Computed values

Formula	Space group	System	Theory	Remark	Result
TaAu2Al	P6_3/mmc	in the ZrAu2Al lattice	HSEsol	-	density of states N(E) averaged over approximately EF ± 0.2 eV 0.302 states/eV per atom
Cr3MoRu2	R-3m	-	HSE06 hybrid DFT	-	calculated Eg 0.0 eV
Bi4Se2S	R-3m	at 4.5 GPa	r2SCAN+rVV10	-	atomic volume 27 Å³/atom
Au2TiAl	P4/mmm	-	r2SCAN meta-GGA	-	density of states N(E) averaged over approximately EF ± 0.2 eV 0.472 states/eV per atom; spin polarization near EF 17.96 %; highest spin moment of any atom 0.957 Bohr magnetons; ħω_p (directional average) 5.900 eV; intraband plasma frequency ωp (E ∥ ab) 6.295 eV; bare c-axis plasma frequency ωp,c 5.017 eV
BaSrCrTaO6	F-43m	-	r2SCAN meta-GGA	not the ground state	calculated Eg 2.1 eV
Mg4CdZnSe6	P2/m	-	DFT (PBEsol)	-	directional harmonic mean hole mass ⟨1/mh*⟩⁻¹ 0.758 m_e; G_VRH 39.10 GPa; modulus of elasticity (Hill average) 98.45 GPa; VRH Poisson's ratio 0.259; longitudinal sound speed in the polycrystalline material 4.854 km/s
CaZrSb	P4/nmm	-	DFT (PBEsol)	-	density of states N(E) averaged over approximately EF ± 0.2 eV 0.358 states/eV per atom; G_VRH 36.21 GPa; modulus of elasticity (Hill average) 91.52 GPa; elastic stiffness constant C11 104.5 GPa; elastic stiffness constant C12 61.22 GPa; elastic stiffness constant C13 33.37 GPa
Ca4AgAu3P4	Imm2	-	PET-MAD-S 1.6 (machine-learned potential)	-	atomic volume 21 Å³/atom
SrAuZn2Ga	I4mm	-	BLYP	-	density of states N(E) averaged over approximately EF ± 0.2 eV 0.491 states/eV per atom
MgZnO2	P3m1	(0001) in-plane biaxial strain of +2%	PET-OMat-S (machine-learned potential)	-	strain energy 5.755 meV/atom; average in-plane stress (tensile positive) 3.578 GPa
CdZrF6	Fm-3m	-	HSE06 hybrid DFT	-	calculated Eg 8.2 eV
ScZn2SbO6	R3	+3.6% uniaxial strain along [0001], other dimensions held	DFT (PBEsol)	without LO-TO splitting	ω_max(Γ) 665 cm-1